Calculated properties

crystal & space group & case & theory & remark & isotropic ²⁹Si hyperfine coupling a [MHz] & axial ²⁹Si hyperfine coupling b (A∥ = a + 2b) [MHz] \\
\hline
4H-SiC & P63mc & Si on C's site next to interstitial O, 4H polytype, charge +1, spin 1/2, on the quasi-cubic site of C, about C1 symmetry, nucleus: Si with 1 O at 1.63 Å and 3 Si at 2.12 to 2.28 Å, part of the defect and with the most spin & HSE & this charge is never the stable one; the isotropic part lacks core polarization & -59.5 & -54.5 \\